Simulation summary

PET-MAD-S 1.6 (machine-learned potential) predicts that a 2D sheet of CdI₂ has an in-plane ⟨Y_2D⟩ of 22.81 N/m.
GGA-PBE predicts that a sheet of WSe2 has an in-plane ⟨Y_2D⟩ of 115.0 N/m.
revPBE gives a 2D sheet of PtSe₂ an in-plane ⟨Y_2D⟩ of 60.35 N/m.
GGA-PBEsol gives a 2D sheet of C an in-plane ⟨Y_2D⟩ of 345.3 N/m.
PET-MAD-S 1.6 (machine-learned potential) gives a sheet of CaCl2 an in-plane ⟨Y_2D⟩ of 25.10 N/m.
vdW-DF gives a sheet of Bi2Te3 an in-plane ⟨Y_2D⟩ of 52.67 N/m.
LAK gives a 2D sheet of BSb an in-plane ⟨Y_2D⟩ of 94.55 N/m.
PET-MAD-S 1.6 (machine-learned potential) predicts that a sheet of SnS2 has an in-plane ⟨Y_2D⟩ of 67.93 N/m.
DFT-LDA gives a 2D sheet of BiInS₃ an in-plane ⟨Y_2D⟩ of 76.45 N/m.
GGA-PBE gives a sheet of BN an in-plane ⟨Y_2D⟩ of 275.2 N/m.
r2SCAN meta-GGA gives a 2D sheet of InGaTe₃ an in-plane ⟨Y_2D⟩ of 59.08 N/m.
PET-OMat-S (machine-learned potential) gives a 2D sheet of MoTe₂ an in-plane ⟨Y_2D⟩ of 73.26 N/m.
GGA-PBE predicts that a 2D sheet of HgI₂ (remark: doubtful: the cell is unstable against strain in DFT) has an in-plane ⟨Y_2D⟩ of 15.90 N/m.
GGA-PBE predicts that a 2D sheet of ordered W₀.₅Mo₀.₅Te₂ has an in-plane ⟨Y_2D⟩ of 82.92 N/m.
RPBE predicts that a 2D sheet of SnSe₂ has an in-plane ⟨Y_2D⟩ of 53.09 N/m.
GGA-PBEsol gives a 2D sheet of InSbS₃ an in-plane ⟨Y_2D⟩ of 61.80 N/m.
Stillinger-Weber (force field) gives a 2D sheet of WS₂ an in-plane ⟨Y_2D⟩ of 123.3 N/m.
GGA-PBE gives a 2D sheet of HfS₂ an in-plane ⟨Y_2D⟩ of 77.49 N/m.
SevenNet-l3i5 (machine-learned potential) gives a sheet of IrO2 an in-plane ⟨Y_2D⟩ of 108.3 N/m.
revPBE gives a 2D sheet of WTe₂ an in-plane ⟨Y_2D⟩ of 83.16 N/m.
MACE-MPA-0 (machine-learned potential) predicts that a sheet of ZnSnO2 has an in-plane ⟨Y_2D⟩ of 38.38 N/m.
GGA-PBEsol predicts that a 2D sheet of InTe has an in-plane ⟨Y_2D⟩ of 19.19 N/m.
GGA-PBEsol gives a 2D sheet of PbBr₂ an in-plane ⟨Y_2D⟩ of 14.12 N/m.
SevenNet-0 (machine-learned potential) predicts that a sheet of PtTe2 has an in-plane ⟨Y_2D⟩ of 4.40 N/m.